First-principles data

With rev-vdW-DF2, we obtain for solid Os(C11H17)(C7H5F6) (C11H17 has SMILES CCc1c(C)c(C)[c-](C)c1C, C7H5F6 has SMILES C=C(C=C([CH2-])C(F)(F)F)C(F)(F)F) (molecular crystal, space group P21, 2 formula units per primitive cell, hypothetical packing copied from the Ru analogue) a mean r(Os–C) of 2.206 Å, a closest intermolecular C···H contact of 2.64 Å, a shortest intermolecular H···H distance of 2.30 Å and a shortest intermolecular C···C distance of 3.50 Å.